Simulation summary

trigonal WMoSe2Te2 in P-3m1, Br_Te defect (site 2 of 2), 1 in 16 | r2SCAN+rVV10 | calculated gap between the highest occupied and lowest unoccupied levels 0.000 eV
Sn2Ge3Se4Te in Cm, neutral Se-on-Sn antisite (next to 4 Se and 2 Te), 30-atom cell | HSE06 hybrid DFT | calculated gap between the highest occupied and lowest unoccupied levels 0.136 eV
MnZnTi2O6 in R3, neutral Zn-on-Ti antisite (site 2 of 2), 40-atom cell | HSE06 hybrid DFT | calculated gap between the highest occupied and lowest unoccupied levels 1.704 eV | total magnetization of the cell 18 Bohr magnetons | max. atomic spin moment ms 4.312 Bohr magnetons
InMn2GaO6 in R3, Pb substituting for Ga, 1 in 4 | r2SCAN meta-GGA | calculated gap between the highest occupied and lowest unoccupied levels 0.000 eV
Ag2CdSnSe4 in Pm | HSE06 hybrid DFT | calculated gap between the highest occupied and lowest unoccupied levels 0.031 eV
RhSbO4 in I41md | DFT (PBEsol) | calculated gap between the highest occupied and lowest unoccupied levels 0.000 eV
orthorhombic Al8P7As in Amm2, As_i^{0} defect, 32-atom cell | rMGGAC | calculated gap between the highest occupied and lowest unoccupied levels 0.000 eV
tetragonal AgCuHgGeTe4 in I-4, Te_Ge^{0} defect, 32-atom cell | mBEEF | calculated gap between the highest occupied and lowest unoccupied levels 0.000 eV
ZrPdSi in Pnma, Li substituting for Si, 1 in 8 | r2SCAN+rVV10 | calculated gap between the highest occupied and lowest unoccupied levels 0.000 eV
trigonal Cd5HgSe3Te3 in P3m1, I_Se defect (site 1 of 3), 1 in 9 | MS-PBEl | calculated gap between the highest occupied and lowest unoccupied levels 0.000 eV
Cd2HgZn3Se6 in P3m1 | DFT-LDA | calculated gap between the highest occupied and lowest unoccupied levels 0.019 eV
W2MoS5Te in P3m1, As substituting for S (site 2 of 5), 1 in 20 | HSE06+D3(BJ) | calculated gap between the highest occupied and lowest unoccupied levels 0.000 eV